Simulation summary

| Formula | Symmetry | Case | Functional | Remark | Result |
|---|---|---|---|---|---|
| reactant complex of the gas-phase reaction Hf(N(CH3)2)3Cp + SiH3OH → Hf(N(CH3)2)2(OSiH3)Cp + HN(CH3)2 | - | singlet; second reactant: a molecular model of a lone silanol, in its smallest model; surface modeled: silica | r2SCAN-D4//ωB97X-D3(BJ) | not checked against measurements | enthalpy relative to the separated reactants at 298 K -51.2 kJ mol⁻¹ |
| electron-induced dipolar dissociation of gaseous RuO3F2 into F⁻ and RuO3F⁺ | - | - | CCSD(T)//ωB97X-D3(BJ) | not checked against measurements; some of this molecule's thresholds have a large triples correction | thermochemical reaction threshold ΔE(0 K) 8.42 eV |
| [VOCl2(OH)(H2O)2] in aqueous solution | - | distorted octahedral, singlet | ωB97M-V/SMD//B3LYP-D4 with no outer waters | - | E_HOMO -10.650 eV; LUMO energy (may be a diffuse state) -1.470 eV; implicit solvation energy -95.0 kJ mol⁻¹; magnitude of the dipole moment 10.08 D |
| CH3C(CH)CH3* → CH3C(C)CH3* + H* on W(110) | - | - | harmonic transition-state theory on rev-vdW-DF2 | this method missed its lab check on barriers | log10 k_fwd (s⁻¹) at 200 °C 10.7; log10 k_fwd (s⁻¹) at 300 °C 11.2; log10 k_fwd (s⁻¹) at 400 °C 11.5; 300 °C reverse rate constant per site at unit coverages, log10(k/s⁻¹) 5.5 |
| amorphous SiO2 with 4.1 OH per nm² | - | reaction O-H* + Hf(NEtMe)4 → O-Hf(NEtMe)3* + HNEtMe (Hf(NEtMe)4 = tetrakis(ethylmethylamido)hafnium) at a full inhibitor layer of acetic acid (bound by AcOH + OH* → C2H3O2* + H2O; 3.4 per nm²), 1.45 nm² cell | HSE06-D3(BJ)//r2SCAN+rVV10 | not checked against measurements; one patch of a glass that a learned potential made; the slab has a lower form | final-state energy with products adsorbed, relative to reactants at infinite separation -0.91 eV; ΔEr for non-interacting reactants going to non-interacting products -1.02 eV |
| 3C-SiC | F-43m | Fe on the C site (Fe_C), neutral, Fe relaxed off the site, like an interstitial beside a vacancy | PBEsol (partly with r2SCAN force constants) + T-matrix and Boltzmann transport | the same calculation in r2SCAN missed its lab check; may not be converged in the phonon mesh; rough, as it's largely extrapolated to long waves; from a small supercell, whose images affect the defect strongly; rough, as a distortion around the defect is nearly unstable | κL at 300 K with 1 × 10²¹ defects/cm³ 43.0 W/(m K) |
| an O vacancy in amorphous In-Ga oxide (In:Ga = 1:2) | - | 180-atom sample no. 7 | r2SCAN + transition-state theory | a learned potential made the glass; not checked against measurements | base-10 logarithm of the defect diffusivity in cm²/s at 100 °C in the +2 charge state -25.1; base-10 logarithm of the defect diffusivity in cm²/s at 200 °C in the +2 charge state -20.1; base-10 logarithm of the defect diffusivity in cm²/s at 300 °C in the +2 charge state -16.9; base-10 logarithm of the defect diffusivity in cm²/s at 400 °C in the +2 charge state -14.6 |
| amorphous In-Ga-Zn oxide (In:Ga:Zn = 3:1:2) | - | O atom (bonded to 3 In and 1 Zn; 2.41 Å from the defect) at an O vacancy (charge +2; the missing O was bonded to 2 In and 1 Zn; nearest metals Zn at 2.0 Å, In at 2.3 Å, In at 2.6 Å, Ga at 3.2 Å and Zn at 3.3 Å) | r2SCAN | not checked against measurements; a learned potential made the glass; without the cell's charged background, about 0.2 eV higher per unit of positive charge; with the core hole its sign may differ | initial-state oxygen 1s core-electron binding energy minus its mean value in the film without defects 0.40 eV; initial-state ΔBE(O 1s) vs. the same atom without the defect 0.79 eV |
| amorphous Ga-Zn oxide (Ga:Zn = 1:5) | - | O atom (bonded to 4 Zn; 3.02 Å from the defect) at interstitial H (charge -1; as H on metal; nearest metals Zn at 1.7 Å, Zn at 1.8 Å, Zn at 2.6 Å, Zn at 3.3 Å and Zn at 3.3 Å) | r2SCAN | not checked against measurements; a learned potential made the glass; usually not the lowest form at this charge; without the cell's charged background, about 0.2 eV higher per unit of positive charge; with the core hole its sign may differ | initial-state oxygen 1s core-electron binding energy minus its mean value in the film without defects 0.08 eV; initial-state ΔBE(O 1s) vs. the same atom without the defect -0.03 eV |
| monoclinic (P21/c) Hf0.5Zr0.5O2 with Sr on 6.25% of the cation sites and compensating vacancies on 3.12% of the O sites | - | clamped to the polar phase's (001) plane at 0% biaxial strain, in its own lowest orientation, one quasi-random Hf15Zr15Sr2O62 cell | r2SCAN | not checked against measurements | mean static k value at fixed strain 19.1; clamped static out-of-plane κ for the long axis along the film normal and the 2-fold axis in the film plane 16.4; average high-frequency dielectric constant ε∞ 4.61; lowest eigenvalue of the clamped static dielectric tensor 16.0; intermediate principal low-frequency dielectric constant at constant strain, ionic plus electronic 20.4; ε_max^S (static, largest principal value) 20.7 |
| rock-salt TiN(001) / bcc W(110) junction | - | listed from the bottom up, matched at 12:15 surface cells, strained by up to 1.7%, each crystal's close-packed rows turned from the last one's by 8° | RPBE | the same calculation in r2SCAN missed its lab check; an idealized interface | work of adhesion between TiN (bottom) and W (top) 1.80 J/m² |
| hydroxylated alpha-Al2O3 (0001) carrying 15.3 × 10¹⁴ bridging OH/cm² | - | band of the bend of OH bonded to two Al (the 3rd highest in wavenumber of 3 such; one mode per cell) at the reacting site after the step O-H* + MoF6 → O-MoF5* + HF, 1.4 nm² cell | rev-vdW-DF2 | such values missed their lab check in r2SCAN+rVV10; the product may have lower forms | harmonic frequency 780 1/cm |
| β-Si3N4(0001) terminated with 6.0 NH2 and 6.0 NH groups per nm² | - | reaction N-H* + SiH4 → N-SiH3* + H2 (first ligand exchange), 1.50 nm² cell | transition-state theory on HSE06-D3(BJ)//r2SCAN+rVV10 | r2SCAN+rVV10 missed its lab check on barriers | log10 of the surface reaction rate constant in s⁻¹, starting from the adsorbed state, at 300 °C 0.0; log10 of the surface reaction rate constant in s⁻¹, starting from the adsorbed state, at 400 °C 1.7 |
| an intermediate of the gas-phase ligand exchange Al(CH3)2Cl + AlI3 → Al(CH3)2I + AlClI2 | - | singlet, with both the old and the new bonds | PBE0-D3(BJ)//ωB97X-D3(BJ) | not checked against measurements | enthalpy relative to the separated reactants at 298 K -124.9 kJ mol⁻¹ |
| Mg on Al's site in a stack of amorphous Al2O3 between Mo(110) electrodes | - | 2.9 Å from the electrode's outer plane at interface 1, at a site bonded to 4 O, 8.9×10¹³ per cm² | LAK | one site in one model; includes another atom's leaving its site | Bader electron transfer from the defect to the electrode -0.61; charge state of the Mg atom by Bader charge partitioning 1.76 e |
| monoclinic HfO2 | P21/c | C on O's site next to a vacancy of O, in the lowest form on its migration path | r2SCAN | not checked against measurements | relaxation volume in charge state 0 5.4 Å3 |
| ZrCl3⁺ + F dissociation pathway of isolated ZrFCl3⁺ | - | - | ωB97M-V//ωB97X-D3(BJ) | not checked against measurements | dissociation energy D_0 3.01 eV |
| amorphous InGaO_x (In/Ga = 1/1) | - | O atom (bonded to 2 In and 2 Ga at 1.91 to 2.31 Å), defect-free, quenched sample 2 | HSE06 on r2SCAN geometries | such values missed their lab check; a learned potential made the glass; the sign means little, as η is near 1 | C_Q(¹⁷O) -2.66 MHz |
| pristine AlN(10-10) | - | intact adsorbed MgCp2, coverage 1.08 per nm² | r2SCAN on r2SCAN+rVV10 geometries | partly dissociated, with a bond stretched by over 18% | adsorbate-induced vacuum level shift relative to the adsorbate-free surface -0.90 eV |
| the reaction NH* + O* → OH* + N* on Ni(111) | - | - | rev-vdW-DF2 | not checked against measurements | ΔEr (each adsorbed species calculated separately) 0.51 eV |
| amorphous In-Ga-Zn oxide (In:Ga:Zn = 3:1:1) | - | In atom (bonded to 5 O at 2.12 to 2.17 Å), defect-free, quenched sample 3 | r2SCAN | such values missed their lab check, which had only other elements; a learned potential made the glass | nuclear quadrupole interaction constant C_Q(¹¹⁵In) 224 MHz; η (EFG) 0.37 |
| Si(100)-(2×1):H with H–Si–Si–H dimers | - | Br atom (bonded to Si of the surface; one of 2 alike) of reacted Br2 (split into 2 × Br (on Si)), coverage 0.85 per nm² | r2SCAN ΔSCF on r2SCAN+rVV10 geometries | its lab check passed, but had no case like this; other products may be lower | EB(Br 3d5/2) (adsorbate-free surface E_vac = 0, calibrated to one experimental line) 74.07 eV |
| the reaction CH3N(C)CH3* → CH3N(C)CH2* + H* on Rh(111) | - | - | harmonic transition-state theory on rev-vdW-DF2 | this method missed its lab check on barriers | log10 k_fwd (s⁻¹) at 200 °C 1.3; log10 k_fwd (s⁻¹) at 300 °C 3.2; log10 k_fwd (s⁻¹) at 400 °C 4.6; 300 °C reverse rate constant per site at unit coverages, log10(k/s⁻¹) 6.9 |
| amorphous SiO2 containing one OH for every six silicon atoms (simulated as Si36O75H6) | - | reaction Si-OH + H2O → Si-OH + H2O of one molecule with one Si-OH bond, at one 1.6 Å bond picked as typical, with the attacked Si bonded to 4 O, and the leaving O to 1 H and 1 Si at an angle of 126° to the bond | r2SCAN+rVV10 | the glass is a bond-switching model; an exchange, so it measures only a rearrangement of the glass | ZPE correction to the reaction energy (relative to the free gas and the empty glass, by-product removed to the gas phase) 0.00 eV |
| CHCO on Mo(321) | - | - | RPBE//rev-vdW-DF2 | the same calculation in rev-vdW-DF2 missed its lab check | E_form (ref. CH4(g), H2O(g), H2(g)) 2.03 eV |
| F atom loss from gaseous PdOF to form PdO | - | - | ωB97M-V//ωB97X-D3(BJ) | not checked against measurements | bond dissociation energy at 0 K 3.61 eV |
| cubic AlP | - | Mo interstitial defect (Mo_i) | HSE06 | a lower state may be missing; this method missed its lab check on levels | ZPL energy for hole capture by the 0 charge state 1.23 eV; structural relaxation energy after a defect of charge 0 captures a hole 0.19 eV; mean phonon energy Eph for capture of a hole by the 0 charge state 46 meV; lower bound on the HR factor for hole capture at charge 0 4.2; ΔEb (classical, nonradiative hole capture, q = 0) 1.39 eV; free-to-bound emission peak (radiative hole capture, initial q = 0) 1.04 eV |
| CoSi2(111) (CaF2 structure type, Si termination) + 1 adsorbed N atom per surface unit of the calculation | - | cut with its top layer 0.77 Å above the next (Co) layer, 147 Å² surface cell | r2SCAN | not checked against measurements | k∥-conserving fraction of electron reflection 0.52; fraction of electrons reflected into a different band 0.44 |
| Al solute at a Σ17 [001](410) symmetric tilt GB in fcc Cu | - | one solute atom per 0.79 nm² | r2SCAN | not checked against measurements | surface segregation energy from a substitutional site in bulk Cu, solute at its most stable site on either fracture surface (negative if bound) -0.07 eV |
| the gas-phase dissociative electron attachment e⁻ + Pd(PF3) → Pd⁻ + PF3 | - | - | B2GP-PLYP-D3(BJ)//ωB97X-D3(BJ) | not checked against measurements | thermochemical reaction threshold ΔE(0 K) 1.66 eV |
| ZrO2 | P42/nmc | Zn on Zr's site | r2SCAN | - | unpaired electron number in the q = +3 state 1; unpaired electron number in the q = 0 state 0.0; unpaired electron number in the q = -2 state 0.0; Zn site-projected magnetic moment inside the PAW augmentation sphere, defect charge +3 0.14 μB |
| gaseous HfCl2(OH) | - | name: dichloro(hydroxo)hafnium | binary-encounter-Bethe (BEB) theory on Hartree-Fock orbitals with an ωB97M-V threshold | not checked against measurements; Hartree-Fock's electronic state may differ from DFT's | electron-impact total ionization cross section (TICS) at 50 eV 11.4 Å²; electron-impact total ionization cross section (TICS) at 70 eV 12.0 Å²; electron-impact total ionization cross section (TICS) at 100 eV 11.6 Å²; electron-impact total ionization cross section (TICS) at 200 eV 9.19 Å²; electron-impact total ionization cross section (TICS) at 500 eV 5.40 Å²; electron-impact total ionization cross section (TICS) at 1000 eV 3.27 Å² |